First-principles data

* Sc3Ba4O10 (No. 139): vdW-DF3-opt1 density of states within about 0.4 eV of the Fermi level 0.977 states/eV per atom
* In3As2Sb (Cmc21), (110) surface, 13.0 Å film: HISS (remark: doubtful: it includes the strain energy of another functional's geometry) surface energy 0.47 J/m²
* Pt2SnO6 (No. 12), 2D sheet, 1-layer: r²SCAN+D3(BJ) cleavage energy 0.45 J/m²
* Sn2GaZr5 (No. 15), neutral Va(Zr) center (6-fold site), 32-atom supercell, referenced to the pure elements: PET-OMat-S (machine-learned potential) formation energy 1.66 eV
* (110) CoMoTaTi surface (No. 216), 6.5 Å thick film: N12 work function 4.21 eV
* Zn5CdS4Te2 (No. 156), P(S) center (site 4 of 4), 1/16 substitution: r²SCAN+SOC calculated widest gap near the Fermi level 0.724 eV, calculated gap between filled and empty levels 0.000 eV
* Heusler-type Mn3Si: AM05 (remark: doubtful) density of states within about 0.4 eV of the Fermi level 0.986 states/eV per atom, spin polarisation near the Fermi level 64.17 %, largest spin moment on one atom 2.222 μB [experiment: ordered moment = 1.72 μB (DO3, for Mn, B site)]
* ordered InP0.4As0.6 (No. 5): PBEsol formation energy -0.20 eV per atom
* Sc7Ge2Te2 (Imm2), (010) surface, 6.9 Å film: r2SCAN mean distance to the nearest neighbour 2.756 Å, distance between the film's outermost nuclei 5.677 Å, shortest distance between two atoms 2.629 Å
* Ni9Nb3Ti2Zr (No. 1): r2SCAN mean distance from Zr to its 12 nearest neighbours 2.728 Å
* trirutile-type Ta2MgO6, Ge(Mg) center, 1/4 substitution: LDA (remark: doubtful: it includes the strain energy of another functional's geometry) substitution energy 4.67 eV
* (110) ZnRu2V surface (No. 225), 6.3 Å thick film: SOGGA work function 4.75 eV
* Nb2Li2Se3S (No. 156), Ti(Nb) center (next to 3 S and 3 Se), 1/8 substitution: SevenNet-0 (machine-learned potential) substitution energy -0.55 eV
* MnSnNi6 (Fm-3m): PET-OMat-S (machine-learned potential) shear modulus (Hill average) 75.80 GPa, Young's modulus (Hill average) 197.4 GPa, highest zone-centre vibration of the computed cell 293.2 cm⁻¹, energy of mixing from MnNi3 and SnNi3 in the Pm-3m structure 38.08 meV/atom, Poisson's ratio (Hill average) 0.302, longitudinal speed of sound in a polycrystal 5.454 km/s
* Cs2Ga2As2O (C2/m): r2SCAN shear modulus (Hill average) 20.69 GPa, Young's modulus (Hill average) 50.81 GPa, Poisson's ratio (Hill average) 0.228, longitudinal speed of sound in a polycrystal 3.409 km/s, transverse speed of sound in a polycrystal 2.024 km/s, elastic Debye temperature 222.9 K
* Zn3Hf2, (001) thin film, ca. 8 Å thick, outermost zinc exchanged for mercury: r2SCAN work function 4.72 eV